Simulation summary

TaNbPd in P4/nmm, #129 by MS-B86bl => E$_{form}$ -0.28 eV per atom
Mg$_2$ScNi$_9$ in R$\bar{3}$m, #166, +2% biaxial strain in the (0001) plane, other dimensions held by PBEsol => DOS near E$_F$ (about ±0.4 eV) 1.099 states/eV per atom, spin polarization near the Fermi level -17.46 %, maximum spin magnetic moment on a single atom 0.232 μ_B, E$_{strain}$ 10.11 meV atom⁻¹, direction-averaged in-plane stress σ$_{ip}$ (positive for tension) 6.639 GPa
Y$_3$Cu$_2$Pd$_2$Ga$_4$ in Cm, #8 by SevenNet-0 (machine-learned potential) => volume per atom 18.8 Å³/atom
Sn$_3$Pb$_3$Se$_5$Te in P4mm, #99 by MS-PBEl => directionally averaged hole effective mass (harmonic mean) 0.332 mₑ